First-principles data

r²SCAN run on amorphous InGaZnO4 (cooled at 270 K/ps), Zn atom (bonded to 5 O; 2.32 Å from the defect) at interstitial H (charge -1; as H on metal; nearest metals Ga at 1.6 Å, Zn at 2.3 Å, Zn at 2.5 Å, In at 3.1 Å and Ga at 3.1 Å) (remark: such values missed their lab check; a learned potential made the glass; usually not the lowest form at this charge; the sign means little, as η is near 1) finished: ⁶⁷Zn quadrupole coupling C_Q (eQV_zz/h) = 23.8 MHz, EFG asymmetry parameter η = 0.96